We ran r2SCAN+rVV10 on the etch step (*C)2(*CH)CH + HF(g) → (*C)2CHF + *CH2 (HF breaking the C-C dimer bond) on H-terminated diamond(100)-(2×1), one H per dimer atom (in-plane cell area of 1.01 nm²) (remark: this method missed its lab check on barriers) and found that its activation barrier (from the adsorbed state) is 2.68 eV, its transition-state energy (relative to the separated reactants) is 2.50 eV and its reverse barrier is 1.10 eV.
When CHOH on N(CH₃)₂-precovered Mo(110) (4.5 N(CH₃)₂/nm²) (A = 1.12 nm²) is calculated with rev-vdW-DF2 (remark: this method missed its lab check on clean surfaces; an adsorbed state may be short-lived), the change in adsorption energy from the clean surface (positive if weaker) is 0.28 eV.
When In on the Hf site next to Sn on the Hf site in monoclinic HfO₂ (spin-1/2 center with charge 0 and roughly C1 symmetry) is calculated with PBEsol on HSE06 geometries (remark: a lower, rearranged state exists), the net spin on all the Hf atoms is -0.04 electrons, the net spin on all the In atoms is 0.00 electrons, the net spin on all the O atoms is 1.04 electrons and the net spin on all the Sn atoms is 0.00 electrons.
We ran CCSD(T)//ωB97X-D3(BJ) on the electron-attachment-induced cleavage of vapor-phase SnF₄(CO) into neutral SnF₃(CO) and the atomic fluorine anion (remark: not checked against measurements) and found that its thermochemical threshold energy at 0 K is 1.47 eV.
We ran HSE06 on r2SCAN geometries on an O atom (bonded to 3 In and 1 Zn; 3.85 Å from the defect) at interstitial H (charge -1; as H on metal; nearest metals In at 1.8 Å, In at 2.3 Å, In at 2.5 Å, In at 3.1 Å and In at 3.1 Å) in amorphous indium-zinc oxide (5:1 In:Zn) (remark: such values missed their lab check; a learned potential made the glass; usually not the lowest form at this charge; includes a lasting rearrangement of the glass) and found that its quadrupole coupling C_Q of ¹⁷O is -2.50 MHz.
When an O atom (bonded to 2 In and 2 Zn; 2.47 Å from the defect) at an O vacancy with one H 2.0 Å away (charge -1; as H on metal; the missing O was bonded to 1 In, 1 Ga and 1 Zn; the metals nearest to the vacant site are Zn at 1.6 Å, Ga at 1.7 Å, In at 2.3 Å, Zn at 3.4 Å and In at 3.4 Å) in amorphous In-Ga-Zn oxide (In:Ga:Zn = 5:1:6) is calculated with r²SCAN (remark: not checked against measurements; a learned potential made the glass; it may ionize in a larger cell; metals trap two of the electrons, and in HSE06 such forms are almost never as stable as charge +1; without the cell's charged background, about 0.2 eV higher per unit of positive charge; with the core hole its sign may differ), the initial-state O 1s binding-energy shift (relative to its element's mean in the defect-free film) is -0.49 eV and the initial-state O 1s binding-energy shift (relative to the same atom without the defect) is 0.00 eV.
We ran CCSD(T)//ωB97X-D3(BJ) on the unimolecular decomposition of ZrCl₃(NSi₂H₆)(g) to ZrCl₂(NSi₂H₆)(g) and Cl(g) (remark: not checked against measurements) and found that its bond dissociation energy at 0 K is 5.00 eV.
When Mg diffusion in bulk hcp Ru is calculated with GGA-PBEsol (remark: the same calculation in r2SCAN missed its lab check), the migration barrier of the pair of substitutional Mg and a vacancy on Ru sites is 2.43 eV.
When a random distribution of Ru on the Ni sublattice of Al1 Ni1 (space group Pm3̄m) (6.1 defects per 100 lattice sites, i.e. 12% of the Ni sublattice) is calculated with GGA-PBEsol, the density is 6.32 g/cm³ and the volume change from the perfect crystal with as many sites (uncertain by 0.5 points or more) is 2.3 %.
We ran rev-vdW-DF2 on an adsorbed F atom on Ti₅Si₃(0001) with mixed Si–Ti termination (F at 2.1 at./nm², strongest binding site) (remark: not fully relaxed) and found that its height of F above the clean surface's top atoms is 0.96 Å, its distance from F to the nearest Ti is 2.11 Å and its Bader charge of F is -0.79 e.
We ran HSE06 on r2SCAN geometries on an O atom (neighbours Ga at 1.91 Å (which has 4 O), Zn at 2.05 Å (4 O), In at 2.27 Å (5 O), In at 2.32 Å (5 O); 2.73 Å from the defect) at an O vacancy (charge 0; the missing O was bonded to 3 In; nearest metals In at 1.7 Å, In at 1.9 Å, In at 2.0 Å, In at 3.6 Å and Zn at 3.7 Å) in amorphous In-Ga-Zn oxide (In:Ga:Zn = 3:1:1) (remark: such values missed their lab check; a learned potential made the glass) and found that its quadrupole coupling C_Q of ¹⁷O is 3.84 MHz and its field-gradient asymmetry η is 0.48.
When Al(CH₃)₃* + WO₂Cl₂* → Al(CH₃)₃Cl* + WO₂Cl* on W(110) is calculated with r2SCAN+rVV10//rev-vdW-DF2 (remark: the same calculation in rev-vdW-DF2 missed its lab check; a pose with a barely broken bond is lower; close to its periodic image, so may depend on the cell's size; only an estimate, as no saddle converged; further bonds break past the saddle), the activation barrier from the separately adsorbed reactants is 1.90 eV.
When a V_O–2H complex near the HfSiO₄/Si(001) interface (0.4 Å into amorphous HfSiO₄ from interface 1, the upper Si(001) face against HfSiO₄) is calculated with HSE (remark: one site in one model; shallow levels aren't counted; the passivant doesn't stay bonded at the defect; its depth differs with its charge), the stable charge with the Fermi level at the VBM of Si is 2 e and the stable charge with the Fermi level at the CBM of Si is 0.00 e.
When an ordered monolayer of the thiol C10H5F17S (R-SH → RS* + ½ H2, R = 1H,1H,2H,2H-perfluorodecyl) on bare Nb(110) surface (3.26 molecules per square nanometre, with 1 in the computational cell) is calculated with BEEF-vdW on rev-vdW-DF2 geometries (remark: this kind of calculation missed its lab check; such changes were mostly too negative), the change in work function on coating is 0.23 eV.
When an O atom (neighbours Ga at 1.86 Å (which has 4 O), Ga at 1.87 Å (4 O), Ga at 1.94 Å (5 O)) in amorphous indium-gallium oxide (1:5 In:Ga) (undefected host, quenched structure no. 3, broadening width 1 eV, energies corrected to reproduce the experimental peak in ZnO) is calculated with r2SCAN with a full core hole (remark: such values missed their lab check; a learned potential made the glass), the onset of the O K-edge absorption (where the cross-section reaches 0.25 Mb) is 532.79 eV, the centroid of the O K-edge absorption (over 528 to 548 eV) is 538.73 eV, the peak energy of the O K-edge absorption (1st of 3 peaks) is 534.5 eV, the peak energy of the O K-edge absorption (2nd of 3 peaks) is 536.3 eV and the peak energy of the O K-edge absorption (3rd of 3 peaks) is 538.2 eV.
When Al on the Ga site next to Fe on the Ga site in monoclinic Ga₂O₃ (charge 0, spin 5/2, on the Ga site with 6 O at a mean 2.00 Å and the Ga site with 6 O at a mean 2.00 Å, about C1 symmetry, nucleus: O with 2 Ga at 1.83 to 1.95 Å and 1 Fe at 1.96 Å, 1.96 Å from the atom with the most spin) is calculated with DD-PBE0 on HSE06 geometries, the isotropic ¹⁷O hyperfine coupling a is -13.2 MHz, the axial ¹⁷O hyperfine coupling b (A∥ = a + 2b) is -2.55 MHz, the quadrupole coupling eQVzz/h of ¹⁷O is 4.43 MHz and the net spin on the atom (in its Voronoi cell) is 0.133 electrons.